adsorbed TiCl3 on Si-terminated C54-TiSi2(111)
functional: detailed balance with unit sticking on RPBE//rev-vdW-DF2
remark: the same calculation in rev-vdW-DF2 missed its lab check on binding energies
log10 of the desorption rate constant in s⁻¹ (200 °C): 8.3
log10 of the desorption rate constant in s⁻¹ (300 °C): 9.7
log10 of the desorption rate constant in s⁻¹ (400 °C): 10.7

Mo(111) with adsorbed SiO
functional: detailed balance with unit sticking on optB88-vdW//rev-vdW-DF2
remark: the same calculation in rev-vdW-DF2 missed its lab check on binding energies
log10 of the desorption rate constant in s⁻¹ (200 °C): -25.1
log10 of the desorption rate constant in s⁻¹ (300 °C): -17.9
log10 of the desorption rate constant in s⁻¹ (400 °C): -12.9

HN(CH3)2 adsorbed on Al-terminated RuAl(100)
functional: detailed balance with unit sticking on r²SCAN+rVV10//rev-vdW-DF2
remark: the same calculation in rev-vdW-DF2 missed its lab check on binding energies
log10 of the desorption rate constant in s⁻¹ (200 °C): 5.0
log10 of the desorption rate constant in s⁻¹ (300 °C): 7.0
log10 of the desorption rate constant in s⁻¹ (400 °C): 8.4

Ni(111) with adsorbed HN(CH3)2
functional: detailed balance with unit sticking on optB88-vdW//rev-vdW-DF2
remark: the same calculation in rev-vdW-DF2 missed its lab check on binding energies
log10 of the desorption rate constant in s⁻¹ (200 °C): 4.6
log10 of the desorption rate constant in s⁻¹ (300 °C): 6.7
log10 of the desorption rate constant in s⁻¹ (400 °C): 8.2

atomic F adsorbed on Co(0001)
functional: detailed balance with unit sticking on optB88-vdW//rev-vdW-DF2
remark: the same calculation in rev-vdW-DF2 missed its lab check on binding energies
log10 of the desorption rate constant in s⁻¹ (200 °C): -31.7
log10 of the desorption rate constant in s⁻¹ (300 °C): -23.6
log10 of the desorption rate constant in s⁻¹ (400 °C): -17.9

Al(CH3)Cl2 adsorbed on Rh(211)
functional: detailed balance with unit sticking on rev-vdW-DF2
remark: this method missed its lab check on binding energies; some starts fell apart, so it may be short-lived
log10 of the desorption rate constant in s⁻¹ (200 °C): -11.3
log10 of the desorption rate constant in s⁻¹ (300 °C): -6.3
log10 of the desorption rate constant in s⁻¹ (400 °C): -2.8

WO2Cl(ads) on Si-terminated WSi2(112), tetragonal phase
functional: detailed balance with unit sticking on r²SCAN+rVV10//rev-vdW-DF2
remark: the same calculation in rev-vdW-DF2 missed its lab check on binding energies
log10 of the desorption rate constant in s⁻¹ (200 °C): -36.0
log10 of the desorption rate constant in s⁻¹ (300 °C): -26.5
log10 of the desorption rate constant in s⁻¹ (400 °C): -19.8

Ru(0001) with adsorbed RuOF2
functional: detailed balance with unit sticking on r²SCAN+rVV10//rev-vdW-DF2
remark: the same calculation in rev-vdW-DF2 missed its lab check on binding energies; may be bound too weakly, as this method favours another spin; some starts fell apart, so it may be short-lived
log10 of the desorption rate constant in s⁻¹ (200 °C): -30.9
log10 of the desorption rate constant in s⁻¹ (300 °C): -22.4
log10 of the desorption rate constant in s⁻¹ (400 °C): -16.5